{"compound": "CaGaIr2Si", "space_group": "P4/nmm", "method": "r2SCAN", "colour CIELAB (L*)": 79, "colour CIELAB (a*)": 1, "colour CIELAB (b*)": 4, "colour CIELAB (C*)": 4}
{"compound": "Ir6MgTi5", "space_group": "Immm", "method": "r2SCAN", "colour CIELAB (L*)": 79, "colour CIELAB (a*)": 0.00, "colour CIELAB (b*)": -1, "colour CIELAB (C*)": 1}
{"compound": "Al6Cu6Sc", "space_group": "Immm", "method": "r2SCAN", "colour CIELAB (L*)": 80, "colour CIELAB (a*)": 1, "colour CIELAB (b*)": 2, "colour CIELAB (C*)": 2}
{"compound": "La3Ni2In3", "space_group": "P-62m", "method": "r2SCAN", "colour CIELAB (L*)": 79, "colour CIELAB (a*)": 2, "colour CIELAB (b*)": 3, "colour CIELAB (C*)": 4}
{"compound": "Ag5ZnGa2", "space_group": "Pbam", "method": "r2SCAN", "colour CIELAB (L*)": 93, "colour CIELAB (a*)": 0.00, "colour CIELAB (b*)": 12, "colour CIELAB (C*)": 12}
{"compound": "CoInZnZr", "space_group": "F-43m", "method": "r2SCAN", "colour CIELAB (L*)": 75, "colour CIELAB (a*)": 1, "colour CIELAB (b*)": 0.00, "colour CIELAB (C*)": 1}
{"compound": "BiFeLa2Y", "space_group": "P4/mmm", "method": "r2SCAN+rVV10", "colour CIELAB (L*)": 74, "colour CIELAB (a*)": 4, "colour CIELAB (b*)": -1, "colour CIELAB (C*)": 5}
{"compound": "Ba2Rh3AgBi4", "space_group": "P-4m2", "method": "r2SCAN+rVV10", "colour CIELAB (L*)": 70, "colour CIELAB (a*)": 5, "colour CIELAB (b*)": 15, "colour CIELAB (C*)": 15}
{"compound": "Co4Fe3Zn", "space_group": "P4/mmm", "method": "r2SCAN", "colour CIELAB (L*)": 80, "colour CIELAB (a*)": 2, "colour CIELAB (b*)": 2, "colour CIELAB (C*)": 3}
{"compound": "AgCa2Sn2", "space_group": "P4/mbm", "method": "r2SCAN", "colour CIELAB (L*)": 79, "colour CIELAB (a*)": 0.00, "colour CIELAB (b*)": 12, "colour CIELAB (C*)": 12}
{"compound": "Y2Mn2B2C", "space_group": "C2/m", "method": "r2SCAN", "colour CIELAB (L*)": 73, "colour CIELAB (a*)": -1, "colour CIELAB (b*)": 0.00, "colour CIELAB (C*)": 1}
{"compound": "Ba2PdAg", "space_group": "Fm-3m", "method": "r2SCAN", "colour CIELAB (L*)": 75, "colour CIELAB (a*)": -1, "colour CIELAB (b*)": -2, "colour CIELAB (C*)": 3}